{"formula": "3C-silicon carbide", "case": "sulfur-vacancy pair (S(Si)–V(Si)), in the lowest form on its migration path", "xc": "r2SCAN meta-GGA", "remark": "not checked against measurements", "relaxation volume of the defect with charge 0 [Å³]": -1.9}
{"formula": "SiMe3Cl adsorbed on fluorinated monoclinic ZrO2(001), with 7.5 bridging F per nm²", "case": "coverage 0.93 per nm², intact", "xc": "r2SCAN+rVV10", "remark": "at best metastable, as a reacted form is lower in r2SCAN+rVV10", "sum of the net atomic Bader charges over the adsorbate [e]": 0.07, "vacuum level shift ΔE_vac due to adsorption [eV]": -1.00}
{"formula": "gaseous GeCl2(NEt2)", "case": "name: dichloro(diethylamido)germanium", "xc": "binary-encounter-Bethe (BEB) theory on G0W0 levels//ωB97X-D3(BJ)", "remark": "not checked against measurements", "Maxwellian electron-impact ionization rate coefficient at T_e = 2 eV [m³/s]": 6.2e-16, "Maxwellian electron-impact ionization rate coefficient at T_e = 3 eV [m³/s]": 5e-15, "Maxwellian electron-impact ionization rate coefficient at T_e = 5 eV [m³/s]": 3.3e-14, "Maxwellian electron-impact ionization rate coefficient at T_e = 10 eV [m³/s]": 1.7e-13}
{"formula": "tungsten carbide (WC)", "sg": "P-6m2", "case": "beryllium-for-carbon substitution (Be(C))", "xc": "optB86b-vdW on r2SCAN geometries", "remark": "not checked against measurements", "Be impurity formation energy, referenced to bulk Be and diamond [eV]": 3.60}
{"formula": "gallium nitride (GaN)", "case": "aluminum-manganese pair (Al(Ga)–Mn(Ga)), charge +1, spin 3/2, about C1 symmetry, nucleus: N with 1 Mn at 1.88 Å and 3 Ga at 2.00 to 2.01 Å, 1.88 Å from the atom with the most spin", "xc": "PBEsol on HSE06 geometries", "¹⁴N Fermi contact hyperfine constant [MHz]": -1.98, "¹⁴N anisotropic hyperfine constant b (A∥ = a + 2b) [MHz]": -1.37, "C_Q(¹⁴N) [MHz]": 0.88, "local spin population from Voronoi analysis [electrons]": -0.001}
{"formula": "dissociation of adsorbed SiHCl₃ into adsorbed SiHCl₂ and Cl on CH₂CHCH₂-precovered Co/Si-terminated CoSi(100) (3.4 CH₂CHCH₂/nm²)", "case": "1.17 nm² cell", "xc": "harmonic transition-state theory on RPBE//rev-vdW-DF2", "remark": "the layer rearranges into a higher form than its reference, and a lower one may exist; the barrier may be too high, as the path starts above the reactants' lowest state; the barrier may be too low, as DFT didn't follow the whole path; the reactant is unbound in this method, so this means little", "log10 of the rate constant of the forward reaction in s⁻¹ at 200 °C": 4.6, "log10 of the rate constant of the forward reaction in s⁻¹ at 300 °C": 6.0, "log10 of the rate constant of the forward reaction in s⁻¹ at 400 °C": 7.0}
{"formula": "formation of SiBr₃SiBrF₂ from SiBr₄ and SiF₂ via gas-phase insertion", "xc": "transition-state theory with Eckart tunneling on CCSD(T)//ωB97X-D3(BJ)", "remark": "the same calculation in ωB97M-V missed its lab check on rates; may be far slower at low pressure; its basis overbinds saddles with such heavy atoms, so the barrier is probably too low", "log10(k_∞/cm³ molecule⁻¹ s⁻¹) at 100 °C": -24.1, "log10(k_∞/cm³ molecule⁻¹ s⁻¹) at 200 °C": -22.1, "log10(k_∞/cm³ molecule⁻¹ s⁻¹) at 300 °C": -20.7, "log10(k_∞/cm³ molecule⁻¹ s⁻¹) at 400 °C": -19.7}
{"formula": "Ni/Zn(0001) (single adatom)", "xc": "transition-state theory on PBEsol", "remark": "the same calculation in r2SCAN+rVV10 missed its lab check on barriers; the adatom is partly embedded, or the surface buckles under it; the prefactor is assumed, and may be tenfold off", "adatom-surface atom exchange rate per path at 25 °C [s⁻¹]": 19000, "adatom-surface atom exchange rate per path at 100 °C [s⁻¹]": 1.2e+06, "adatom-surface atom exchange rate per path at 250 °C [s⁻¹]": 1.5e+08, "adatom-surface atom exchange rate per path at 400 °C [s⁻¹]": 2.4e+09}